Calculated properties

According to r2SCAN + T-matrix and Boltzmann transport, Mg_Si in 4H-silicon carbide (4H phase, silicon k position, q = -2, orientation-averaged, no scattering by free electrons or holes) (remark: this method missed its lab check on dopants that give free carriers; the defect's scattering is probably a little low) has a threshold defect concentration (lowering the lattice thermal conductivity at 300 K by 10%) of 1.6e+19 cm⁻³ and a threshold defect concentration (lowering the lattice thermal conductivity at 300 K by 50%) of 3.8e+20 cm⁻³.